{"formula": "quartz (SiO2)", "sg": "#154", "case": "germanium–vacancy defect pair (Ge_Si–Va_O), charge 0, atom: O with 1 Si at 1.61 Å and 1 Ge at 1.78 Å, 1.8 Å from the defect", "xc": "PBEsol ΔSCF on r²SCAN geometries", "remark": "such values missed their lab check", "O 1s core-level shift relative to the perfect crystal [eV]": -0.79}
{"formula": "amorphous In2O3", "case": "O atom (neighbours In at 2.07 Å (which has 5 O), In at 2.08 Å (6 O), In at 2.10 Å (5 O); 2.94 Å from the defect) at an O vacancy (charge +2; the missing O was bonded to 3 In; nearest metals In at 2.4 Å, In at 2.6 Å, In at 2.8 Å, In at 3.8 Å and In at 3.9 Å)", "xc": "r²SCAN ΔSCF", "remark": "not checked against measurements; a learned potential made the glass; without the cell's charged background, about 0.2 eV higher per unit of positive charge", "O 1s core-level binding energy shift relative to the O average in the defect-free film [eV]": 0.04}
{"formula": "a-SiO2 on (-201)-oriented β-Ga2O3", "case": "mean line of the regular O atoms inside the amorphous SiO2 in a stack", "xc": "HSE06 ΔSCF", "remark": "one small model of the interface; includes this model's interface dipole", "O 1s core-level shift (CLS) referenced to the mean binding energy within the β-phase Ga2O3 [eV]": 1.44}
{"formula": "beta-Si3N4", "case": "carbon–oxygen defect pair (C_Si–O_i), charge -2, atom: O with 1 C at 1.23 Å, part of the defect", "xc": "PBEsol ΔSCF on r²SCAN geometries", "remark": "such values missed their lab check", "O 1s core-level shift with respect to O_N in the +1 charge state [eV]": -3.97}
{"formula": "Al2O3/SiO2/Si(001)", "case": "O atom (bonded to 3 Al at 1.79 to 1.91 Å; 1.1 Å into the amorphous Al2O3 from the SiO2/Al2O3 interface nearest the channel's lower face) in a stack", "xc": "r²SCAN ΔSCF on HSE06 geometries", "remark": "atoms' shifts narrowly missed their lab check; one small model of the interface; includes this model's interface dipole", "ΔBE(O 1s) vs. the interior mean of the a-SiO2 on the channel's top surface [eV]": -1.20}
{"formula": "monoclinic HfO2", "sg": "P21/c", "case": "Si on Hf's site next to interstitial N, charge -1, on the O site with 4 Hf at 2.14 to 2.25 Å, atom: O with 1 N at 1.45 Å and 2 Hf at 2.06 to 2.09 Å, 1.5 Å from the defect", "xc": "PBEsol ΔSCF on r²SCAN geometries", "remark": "such values missed their lab check", "O 1s BE shift referenced to the same crystallographic site in the pristine host [eV]": 0.63, "O 1s binding energy minus its site-averaged value in the defect-free lattice [eV]": 0.87}
{"formula": "bare, unpassivated (10-10) GaN", "case": "O atom (in CH3O; bonded to C, and to Ga of the surface) of reacted MeOH (split into CH3O (on Ga) and H (on N)), coverage 1.01 × 10¹⁴ cm⁻²", "xc": "HSE06 ΔSCF on r²SCAN+rVV10 geometries", "remark": "not checked against measurements; other products may be lower", "O 1s XPS chemical shift referenced to gaseous methanol (O bonded to H and C) [eV]": -3.81}
{"formula": "amorphous oxide with a metal composition of In:Ga:Zn = 1:3:2", "case": "O atom (neighbours Ga at 1.81 Å (which has 4 O), Zn at 1.98 Å (4 O), Ga at 2.04 Å (5 O); 2.53 Å from the defect) at interstitial H (charge -1; as H on metal; nearest metals Zn at 1.7 Å, Zn at 1.7 Å, Zn at 2.4 Å, Zn at 3.1 Å and In at 3.1 Å)", "xc": "r²SCAN ΔSCF", "remark": "not checked against measurements; a learned potential made the glass; usually not the lowest form at this charge; without the cell's charged background, about 0.2 eV higher per unit of positive charge", "O 1s core-level binding energy shift relative to the O average in the defect-free film [eV]": -0.04}
{"formula": "a-InGaZnO4 at a low density of 5.24 g/cm³", "case": "O atom (neighbours Zn at 1.95 Å (which has 4 O), In at 2.05 Å (5 O), In at 2.07 Å (5 O)), undefected host, quenched structure no. 1", "xc": "r²SCAN ΔSCF", "remark": "not checked against measurements; a learned potential made the glass", "O 1s core-level binding energy shift relative to the O average in the defect-free film [eV]": -0.54}
{"formula": "amorphous oxide with a metal composition of In:Ga:Zn = 3:1:2", "case": "O atom (neighbours Zn at 1.85 Å (which has 4 O), In at 2.05 Å (4 O), In at 2.14 Å (6 O); 3.28 Å from the defect) at an O vacancy holding one H (charge +1; as H on metal; the missing O was bonded to 2 In and 1 Ga; nearest metals In at 2.0 Å, In at 2.4 Å, Ga at 2.4 Å, Ga at 3.2 Å and Zn at 3.5 Å)", "xc": "r²SCAN ΔSCF", "remark": "not checked against measurements; a learned potential made the glass; without the cell's charged background, about 0.2 eV higher per unit of positive charge", "O 1s core-level binding energy shift relative to the O average in the defect-free film [eV]": -0.47}
{"formula": "amorphous oxide with a metal composition of In:Ga:Zn = 3:1:1", "case": "O atom (neighbours Zn at 1.98 Å (which has 5 O), Zn at 2.05 Å (5 O), In at 2.08 Å (5 O), In at 2.46 Å (6 O)), undefected host, quenched structure no. 1", "xc": "LAK ΔSCF on r²SCAN geometries", "remark": "not checked against measurements; a learned potential made the glass", "O 1s core-level binding energy shift relative to the O average in the defect-free film [eV]": -0.33}
{"formula": "amorphous oxide with a metal composition of In:Ga:Zn = 3:2:1", "case": "O atom (neighbours Ga at 1.92 Å (which has 5 O), In at 2.17 Å (6 O), In at 2.20 Å (5 O), In at 2.32 Å (5 O)), undefected host, quenched structure no. 1", "xc": "LAK ΔSCF on r²SCAN geometries", "remark": "not checked against measurements; a learned potential made the glass", "O 1s core-level binding energy shift relative to the O average in the defect-free film [eV]": -0.06}
{"formula": "SiO2 on Si(001) (model 3)", "case": "O atom (bonded to 2 Si at 1.61 to 1.64 Å with an angle of 131°; 3.3 Å from the defect's centre; 1.6 Å into the Si from the interface) at a Si dangling bond (backed by three Si, a model of the Pb1 centre) (charge +1; 1.4 Å into the Si from the interface) in a stack", "xc": "HSE06 ΔSCF", "remark": "atoms' shifts narrowly missed their lab check; one small model of the interface; includes this model's interface dipole", "O 1s core-level shift with respect to the mean binding energy in the interior of a-SiO2 without the defect [eV]": -1.12}
{"formula": "amorphous HfO2 on single-layer MoS2", "case": "O atom (bonded to 3 Hf at 2.00 to 2.30 Å; 3.5 Å from the defect's centre; 6.7 Å into the amorphous HfO2 from the interface) at an O vacancy (charge +2; 6.1 Å into the amorphous HfO2 from the interface) in a stack", "xc": "r²SCAN ΔSCF on HSE06+D3(BJ) geometries", "remark": "atoms' shifts narrowly missed their lab check; one small model of the interface; includes a wider rearrangement of the stack", "ΔBE (O 1s, same atom, with defect minus without) [eV]": 0.88}
{"formula": "amorphous oxide with a metal composition of In:Ga:Zn = 1:1:2", "case": "O atom (neighbours Ga at 1.85 Å (which has 4 O), Zn at 1.96 Å (4 O), Zn at 2.06 Å (4 O), In at 2.27 Å (6 O); 2.86 Å from the defect) at an O vacancy (charge +2; the missing O was bonded to 1 In, 1 Ga and 2 Zn; nearest metals Zn at 2.4 Å, In at 2.4 Å, Zn at 2.6 Å, Ga at 2.8 Å and Ga at 3.6 Å)", "xc": "HSE06 ΔSCF on r²SCAN geometries", "remark": "not checked against measurements; a learned potential made the glass; includes a lasting rearrangement of the glass; without the cell's charged background, about 0.2 eV higher per unit of positive charge", "O 1s core-level binding energy shift relative to the O average in the defect-free film [eV]": 0.60}
{"formula": "ZrO2(001) (monoclinic, hydroxylated, bridging OH at 7.5 nm⁻²)", "case": "O atom (in ClMoO2; bonded to Mo, and to Zr of the surface) of the adsorbed product of the step O-H* + MoO2Cl2 → O-MoO2Cl* + HCl, coverage 0.93 × 10¹⁴ cm⁻²", "xc": "r²SCAN ΔSCF on r²SCAN+rVV10 geometries", "remark": "not checked against measurements; the product may have lower forms", "O 1s core-level shift with respect to Mo-bound O in gaseous MoO2Cl2 [eV]": -2.53, "initial-state contribution to the oxygen 1s chemical shift from oxygen bonded to molybdenum in MoO2Cl2 vapour [eV]": -1.01, "final-state relaxation contribution to the O 1s chemical shift from oxygen bonded to molybdenum in the free MoO2Cl2 molecule [eV]": -1.52}
{"formula": "amorphous oxide with a metal composition of In:Ga:Zn = 5:1:3", "case": "O atom (neighbours Ga at 1.81 Å (which has 4 O), Zn at 1.93 Å (4 O), In at 2.08 Å (5 O); 2.86 Å from the defect) at an O vacancy holding one H (charge +1; as H on metal; the missing O was bonded to 2 In, 1 Ga and 1 Zn; nearest metals Ga at 2.0 Å, In at 2.3 Å, In at 2.5 Å, Zn at 2.5 Å and In at 3.4 Å)", "xc": "LAK ΔSCF on r²SCAN geometries", "remark": "not checked against measurements; a learned potential made the glass; without the cell's charged background, about 0.2 eV higher per unit of positive charge", "O 1s core-level binding energy shift relative to the O average in the defect-free film [eV]": 0.51}
{"formula": "a-Ga-Zn-O (cation ratio Ga:Zn = 2:1)", "case": "O atom (neighbours Ga at 1.86 Å (which has 4 O), Zn at 1.95 Å (5 O), Ga at 2.03 Å (4 O), Ga at 2.09 Å (5 O); 3.92 Å from the defect) at an O vacancy holding two H (charge 0; as two H on metals; the missing O was bonded to 3 Ga; nearest metals Ga at 1.9 Å, Ga at 2.0 Å, Ga at 2.4 Å, Ga at 3.3 Å and Ga at 3.4 Å)", "xc": "HSE06 ΔSCF on r²SCAN geometries", "remark": "not checked against measurements; a learned potential made the glass", "O 1s core-level binding energy shift relative to the O average in the defect-free film [eV]": 0.14}
{"formula": "HfO2 on InAs(001) (In-term.)", "case": "O atom (bonded to 1 Hf at 2.00 Å and 2 In at 2.18 to 2.29 Å; 0.3 Å into the InAs from the interface) in a stack", "xc": "HSE06 ΔSCF", "remark": "atoms' shifts narrowly missed their lab check; one small model of the interface; includes this model's interface dipole", "O 1s XPS peak shift towards higher binding energy from the average position inside the amorphous HfO2 [eV]": -1.24}
{"formula": "amorphous In-Ga-Zn oxide (In:Ga:Zn = 4:2:3)", "case": "O atom (neighbours Ga at 1.92 Å (which has 4 O), Zn at 1.94 Å (4 O), Ga at 1.98 Å (5 O), In at 2.63 Å (5 O); 3.35 Å from the defect) at an O vacancy (charge 0; the missing O was bonded to 2 In and 1 Ga; nearest metals Ga at 1.4 Å, In at 1.8 Å, In at 2.3 Å, Zn at 2.7 Å and Zn at 3.4 Å)", "xc": "r²SCAN ΔSCF", "remark": "not checked against measurements; a learned potential made the glass", "O 1s core-level binding energy shift relative to the O average in the defect-free film [eV]": -0.12}
{"formula": "non-crystalline Al2O3 layer over a non-crystalline Si3N4 underlayer", "case": "O atom (bonded to 4 Al at 1.80 to 1.98 Å; 2.4 Å into the amorphous Al2O3 from the interface) in a stack", "xc": "r²SCAN ΔSCF on HSE06 geometries", "remark": "atoms' shifts narrowly missed their lab check; one small model of the interface", "O 1s XPS peak shift towards higher binding energy from the average position inside the amorphous Al2O3 [eV]": 0.52}
{"formula": "monoclinic Ga2O3", "case": "indium–vacancy defect pair (In_Ga–Va_O), charge 0, on the O site with 3 Ga at 1.84 to 1.94 Å and the Ga site with 4 O at 1.84 to 1.87 Å, atom: O with 2 Ga at 1.90 to 1.91 Å and 1 In at 2.08 Å, 2.1 Å from the defect", "xc": "r²SCAN ΔSCF", "remark": "such values missed their lab check", "O 1s BE shift referenced to the same crystallographic site in the pristine host [eV]": -0.71, "O 1s binding energy minus its site-averaged value in the defect-free lattice [eV]": -0.93, "O 1s initial-state CLS vs. the equivalent site in defect-free bulk [eV]": -0.51, "core-hole screening component of the oxygen 1s XPS chemical shift vs. the same crystallographic site in the defect-free crystal [eV]": -0.20}
{"formula": "bare Ru(0001)", "case": "O atom (bonded to Mo, and to Ru of the surface; one of 2 alike) of intact adsorbed MoO2Cl2, coverage 0.99 per nm²", "xc": "RPBE ΔSCF on r²SCAN+rVV10 geometries", "remark": "not checked against measurements; partly dissociated, with a bond stretched by over 18%; at best metastable, as a reacted form is lower", "chemical shift of the oxygen 1s binding energy relative to oxygen bonded to molybdenum in MoO2Cl2 vapour, corrected by adding the work function of the adsorbate-free surface [eV]": -3.52}
{"formula": "wurtzite BeO", "case": "vacant beryllium site, charge -2, atom: O with 3 Be at 1.54 to 1.55 Å, 1.8 Å from the defect", "xc": "PBEsol ΔSCF on r²SCAN geometries", "remark": "such values missed their lab check", "O 1s core-level shift relative to the perfect crystal [eV]": -2.73}